Simulation summary

Measurements on MoS2 (P63/mmc) find a work function of 4.6 eV (bare flake, before TiO2 deposition, UPS).
Task: estimate the r²SCAN+rVV10 result for the (0001) surface of 1T-molybdenum disulfide (space group P-3m1, trigonal).
Answer: work function 5.32 eV

Q: What does DFT-r2SCAN give for rock-salt scandium bismuthide?
A: The phonon-limited resistivity at 300 K along the best direction in r2SCAN is 19.58 μΩ cm, the ratio of the highest to the lowest resistivity by direction in r2SCAN is 1.00, the phonon-limited resistivity at 77 K by Ziman's formula is 2.97 μΩ cm, the rise of the phonon-limited resistivity with temperature at 300 K in r2SCAN is 0.364 % per K, the Drude lifetime of the electrons at 300 K in r2SCAN is 40.7 fs and the plasma energy in r2SCAN is 2.48 eV.

Q: What does Boltzmann equation in r²SCAN give for Cd₂SeS (space group P-4m2, tetragonal) (temperature: 300, grain: 50)?
A: The mean lattice thermal conductivity at 300 K by the Boltzmann equation in r2SCAN is 8.63 W/(m K), the lattice thermal conductivity in its worst direction at 300 K by the Boltzmann equation in r2SCAN is 8.49 W/(m K), the ratio of the best direction's lattice thermal conductivity to the worst's at 300 K by the Boltzmann equation in r2SCAN is 1.03, the mean width of the phonons, as a share of their frequency, at 300 K by the Boltzmann equation in r2SCAN is 2.24 %, the share of the lattice thermal conductivity that is tunnelling between modes at 300 K by the Boltzmann equation in r2SCAN is 0.63 % and the mean lattice thermal conductivity in r2SCAN at 300 K in grains of 50 nm is 2.6 W/(m K).

Task: estimate the DFT-r2SCAN result for the Co-Ni-Be compound CoNi₄Be₈ (space group I4/mmm, tetragonal).
Answer: formation energy -0.33 eV per atom